First-principles data

| formula | space group | functional | remark | energy of mixing from Au2Pb and Au2Bi in the Fd-3m structure [meV/atom] |
|---|---|---|---|---|
| Au4BiPb | F-43m | revPBE | doubtful: it includes the strain energy of another functional's geometry | -6.166 |